r2SCAN + harmonic transition-state theory predicts that a threefold-coordinated Si atom with one dangling bond and three Si neighbours, near the interface between HfSiO4 and Si(001) (0.6 Å into the Si from interface 1, the upper (001) face of Si against HfSiO4, total charge +1, reaction: Si-H → bare Si + H in a nearby bond) (remark: one path at one site in one model; only H's modes are counted; no tunnelling; the same calculation in HSE06 missed its lab check) has a kH/kD for the reverse reaction at 125 °C of 1.8 and a kH/kD for the reverse reaction at 400 °C of 1.6.
r2SCAN + harmonic transition-state theory predicts that a Si dangling bond (backed by one Ge, one O and one Si) near the interface of HfO2/SiO2 on Si0.75Ge0.25(001) strained to Si (0.6 Å into the Si0.75Ge0.25 from interface 1, the upper (001) face of Si0.75Ge0.25 against SiO2, total charge 0, reaction: Si• + H2O → Si-OH + H) (remark: one path at one site in one model; the released atom ends up bonded, not free; an end point may not be fully relaxed; the products have a lower arrangement; only H's modes are counted; no tunnelling; not checked against measurements) has a kH/kD for the reverse reaction at 125 °C of 1.9 and a kH/kD for the reverse reaction at 400 °C of 1.6.
r2SCAN + harmonic transition-state theory gives a Ge dangling bond with mixed back-bonding (two Si, one Ge) near SiO2-covered relaxed Si0.5Ge0.5(001) (0.5 Å into the Si0.5Ge0.5 from interface 2, total charge 0, reaction: Ge-H + NH3 → Ge-NH2 + H2) (remark: one path at one site in one model; an end point may not be fully relaxed; only H's modes are counted; no tunnelling; not checked against measurements) a kH/kD for the reverse reaction at 125 °C of 2.3 and a kH/kD for the reverse reaction at 400 °C of 2.0.
r2SCAN + harmonic transition-state theory gives an O vacancy near the interface of amorphous HfO2 on amorphous SiO2 (model 2) (1.0 Å into the amorphous HfO2 from interface 1, total charge +2, reaction: H in the O vacancy + H on a nearby anion → the vacancy + H2) (remark: one path at one site in one model; only H's modes are counted; no tunnelling; not checked against measurements) a kH/kD for the reverse reaction at 125 °C of 2.3 and a kH/kD for the reverse reaction at 400 °C of 2.0.